Simulation summary

SG4 predicts that a neutral missing oxygen atom (next to 3 Rh and 1 Zn) in MgO8Rh3Zn2 [No. 166] (supercell of 28 atoms) has a density of states within about 0.4 eV of the Fermi energy of 0.506 states/eV per atom.
DFT-PBEsol gives a neutral missing nitrogen atom (site 2 of 2) in C2N3Ti8 [No. 12] (supercell of 26 atoms) a density of states within about 0.4 eV of the Fermi energy of 0.602 states/eV per atom.
DFT-PBEsol predicts that a neutral missing nitrogen atom (next to 2 Hf, 1 Ti and 3 Zr) in HfN4TiZr2 [No. 119] (supercell of 32 atoms) has a density of states within about 0.4 eV of the Fermi energy of 0.381 states/eV per atom.
DFT-PBEsol predicts that Ta substituting for Ni in NiAl2O4 [I41/amd] (1 in 4) has a density of states within about 0.4 eV of the Fermi energy of 0.314 states/eV per atom, a spin polarisation in the vicinity of the Fermi level of -82.78 %, a total spin moment m_s of the cell of 3 μ_B and a highest spin magnetic moment among all atomic sites of 1.229 μ_B.
DFT-PBEsol gives Na substituting for Al in Cu3Al [Pmmn] (25% Na) a density of states within about 0.4 eV of the Fermi energy of 0.301 states/eV per atom.
rMS-RPBEl gives Co2Ni9Pt [No. 123] a density of states within about 0.4 eV of the Fermi energy of 1.102 states/eV per atom, a spin polarisation in the vicinity of the Fermi level of -67.53 % and a highest spin magnetic moment among all atomic sites of 1.936 μ_B.
DFT-r2SCAN predicts that a neutral Nb vacancy (site 1 of 2) in HfTa3Nb2N6 [P3m1] (48-atom cell) has a density of states within about 0.4 eV of the Fermi energy of 0.265 states/eV per atom.
r2SCAN+rVV10 predicts that AlCdPTi6 [No. 190] has a density of states within about 0.4 eV of the Fermi energy of 1.020 states/eV per atom.
DFT-r2SCAN predicts that Cd substituting for Pd in Pd2B [Pnnm] (1 in 16) has a density of states within about 0.4 eV of the Fermi energy of 0.236 states/eV per atom.
DFT-HSE06 gives a carbon-for-boron substitution in BInZr3 [No. 221] (12.5% C substitution) a density of states within about 0.4 eV of the Fermi energy of 0.424 states/eV per atom.
DFT-r2SCAN predicts that Mn3TeO8 [C2/m] (remark: not the ground state) has a density of states within about 0.4 eV of the Fermi energy of 0.142 states/eV per atom, a spin polarisation in the vicinity of the Fermi level of 97.60 % and a highest spin magnetic moment among all atomic sites of 3.370 μ_B.
r2SCAN+D3(BJ) gives a sulfur-for-oxygen substitution in B2La5N4O2 [No. 2] (sublattice concentration 1/4) a density of states within about 0.4 eV of the Fermi energy of 0.241 states/eV per atom.
AM05+U gives Sc substituting for V in Mg2VO4 [Fd-3m] (1 in 4) a density of states within about 0.4 eV of the Fermi energy of 0.233 states/eV per atom, a spin polarisation in the vicinity of the Fermi level of 97.60 %, a total spin moment m_s of the cell of 2 μ_B and a highest spin magnetic moment among all atomic sites of 1.020 μ_B.
DFT-HSE06 gives a neutral selenium self-interstitial in In3SbSe2 [No. 139] (supercell of 30 atoms) a density of states within about 0.4 eV of the Fermi energy of 0.268 states/eV per atom.
DFT-PBEsol gives LiZnSc4Ni2 [P4/mmm] a density of states within about 0.4 eV of the Fermi energy of 0.769 states/eV per atom and a mixing energy relative to LiSc2Ni and ZnSc2Ni in the P4/mmm structure of -12.91 meV/atom.
DFT-PBEsol predicts that a palladium-for-iridium substitution (site 2 of 3) in Ir5V3 [No. 38] (sublattice concentration 1/20) has a density of states within about 0.4 eV of the Fermi energy of 0.836 states/eV per atom.
BEEF-vdW gives a neutral interstitial helium atom in LaZr8 [No. 139] (supercell of 27 atoms) a density of states within about 0.4 eV of the Fermi energy of 1.339 states/eV per atom.
DFT-r2SCAN gives a neutral missing manganese atom in As2BaIrMn [No. 119] (supercell of 25 atoms) (remark: not the ground state) a density of states within about 0.4 eV of the Fermi energy of 0.579 states/eV per atom, a spin polarisation in the vicinity of the Fermi level of 19.60 %, a total spin moment m_s of the cell of 11.59 μ_B and a highest spin magnetic moment among all atomic sites of 3.542 μ_B.
DFT-PBEsol predicts that neutral antisite copper on the aluminum sublattice (next to 9 Al and 3 Cu) in Al2CuTi [No. 1] (supercell of 36 atoms) has a density of states within about 0.4 eV of the Fermi energy of 0.666 states/eV per atom.
MN15-L gives a chlorine-for-oxygen substitution (site 1 of 2) in FrO4Rb [No. 12] (sublattice concentration 1/16) a density of states within about 0.4 eV of the Fermi energy of 1.255 states/eV per atom.
DFT-PBEsol predicts that a neutral Pd vacancy in CaPdRhGe2 [I-4m2] (25-atom cell) has a density of states within about 0.4 eV of the Fermi energy of 0.463 states/eV per atom.
DFT-r2SCAN gives a palladium-for-iridium substitution (4-fold site) in B2Ir5Mg2Mn [No. 127] (sublattice concentration 1/20) (remark: not the ground state) a density of states within about 0.4 eV of the Fermi energy of 0.355 states/eV per atom, a spin polarisation in the vicinity of the Fermi level of 22.50 %, a total spin moment m_s of the cell of 14.12 μ_B and a highest spin magnetic moment among all atomic sites of 3.573 μ_B.
DFT-PBEsol gives Al3Co2W3 [No. 189] a density of states within about 0.4 eV of the Fermi energy of 0.741 states/eV per atom.
HSEsol gives a neutral B interstitial in Nb2Cr [I4/mmm] (27-atom cell) a density of states within about 0.4 eV of the Fermi energy of 0.712 states/eV per atom.